First-principles data

Task: estimate the RPBE result for Ar at the bcc-Mo Σ17 (530)[001] symmetric tilt grain boundary (one solute atom per 0.87 nm²) (remark: the same calculation in r2SCAN missed its lab check).
Answer: segregation energy from a substitutional site in bulk Mo (negative if bound) (most stable site) -1.83 eV

Q: What does r2SCAN give for vanadium segregated at the Mo(001)∥TiN(001) coincidence interface (substituting on the most open Mo site, one solute atom per 0.79 nm², matched at 8:9 surface cells, rotated by 45°, TiN strained by -0.7% and -0.7%) (remark: not checked against measurements; an idealized interface, with no sites tried inside the TiN)?
A: The segregation energy from a substitutional site in bulk Mo (negative if bound) is 0.36 eV.